Calculated properties

[r2SCAN] CuAu2F6 [C2/c]: magnitude of ms(Cu) with SOC = 0.76 μB
[r2SCAN] D019 Co3Pt [P63/mmc]: magnitude of ms(Co) with SOC = 2.04 μB, magnitude of ms(Pt) with SOC = 0.36 μB, net μ_spin (SOC) = 6.05 μB per formula unit
[r2SCAN+rVV10] Pb2US4Br [C2/m]: magnitude of ms(U) with SOC = 1.08 μB
[r2SCAN+rVV10] CeAg2SnBr8 [P2/m]: magnitude of ms(Ce) with SOC = 0.76 μB, net μ_spin (SOC) = 0.73 μB per formula unit
[r2SCAN+rVV10] CsCuCmS3 [Cmcm]: magnitude of ms(Cu) with SOC = 0.28 μB, absolute local spin moment on curium including SOC = 6.34 μB, magnitude of ms(S) with SOC = 0.13 μB, net μ_spin (SOC) = 5.84 μB per formula unit
[r2SCAN] berthierite (FeSb2S4) [Pnma]: magnitude of ms(Fe) with SOC = 3.37 μB
[r2SCAN+rVV10] CsPdPaSe3 [P2_1/m]: magnitude of ms(Pa) with SOC = 0.11 μB, net μ_spin (SOC) = 0.10 μB per formula unit
[r2SCAN] Sr8RuIr3O16 [I-4]: magnitude of ms(Ru) with SOC = 1.21 μB, magnitude of ms(Ir) with SOC = 0.00 μB
[r2SCAN+U+rVV10] TlMn2SbCl8 [C2/m]: magnitude of ms(Mn) with SOC = 4.27 μB
[r2SCAN+U+rVV10] ludlockite PbFe4As10O22: magnitude of ms(Fe) with SOC = 3.97 μB
[r2SCAN+U] NaPuO2(CO3) [P6_3/mmc]: magnitude of ms(Pu) with SOC = 2.33 μB
[r2SCAN+U+rVV10] WBr2Cl2 [C2/m]: magnitude of ms(W) with SOC = 1.17 μB
[r2SCAN+rVV10] VTeSe4 [C2/m]: magnitude of ms(V) with SOC = 1.53 μB, magnitude of ms(Se) with SOC = 0.12 μB, net μ_spin (SOC) = 1.12 μB per formula unit
[r2SCAN] MnAg3Au6 [P-1]: magnitude of ms(Mn) with SOC = 4.29 μB
[r2SCAN] W4Fe3 [P6/mmm]: magnitude of ms(Fe) with SOC = 2.23 μB
[r2SCAN] YNbSn [P4/nmm]: magnitude of ms(Y) with SOC = 0.20 μB, net μ_spin (SOC) = 0.61 μB per formula unit
[r2SCAN] ZnAuF6 [R-3]: magnitude of ms(Au) with SOC = 0.40 μB
[r2SCAN+rVV10] KPuBr5 [C2/c]: magnitude of ms(Pu) with SOC = 3.81 μB
[r2SCAN+U] Tl2CrPu3O12 [C2/m]: magnitude of ms(Cr) with SOC = 2.28 μB, magnitude of ms(O) with SOC = 0.10 μB, net μ_spin (SOC) = 7.81 μB per formula unit
[r2SCAN] Ta6FeGa2 [P-62m]: magnitude of ms(Fe) with SOC = 0.68 μB, net μ_spin (SOC) = 0.36 μB per formula unit
[r2SCAN] PuZn2P2 [P-3m1]: magnitude of ms(Pu) with SOC = 4.88 μB, net μ_spin (SOC) = 5.76 μB per formula unit
[r2SCAN] CuNiSbS4 [Imma]: magnitude of ms(Ni) with SOC = 1.35 μB
[r2SCAN+rVV10] BaMn4Sb12 [Im-3]: magnitude of ms(Mn) with SOC = 3.62 μB
[r2SCAN] Fr2NaPbF6 [Fm-3m]: magnitude of ms(Pb) with SOC = 0.17 μB